First-principles data

DFT-r2SCAN run on Li2MgGe in F-43m finished: density = 2.80 g/cm³, energy above competing phases = 10 meV/atom, cohesive energy = 2.56 eV/atom
DFT-PBE run on C11b AlCr₂ in I4/mmm, #139 finished: energy of formation = -0.13 eV/atom; vs experiment: formation enthalpy = -0.113 eV/atom (C11)
DFT-r2SCAN run on Cu₃Cl₄ (copper chloride) in P2₁/c, #14 finished: largest atomic moment = 0.38 μB, magnetisation = 0.08 T, size of the spin polarisation at Fermi level = 100 %, lead of parallel spins over the best other order = 10.8 meV per magnetic atom
DFT-r2SCAN run on Rb₂CaSe₂O₆ in R3̄m, #166 finished: volume = 17.6 Å³/atom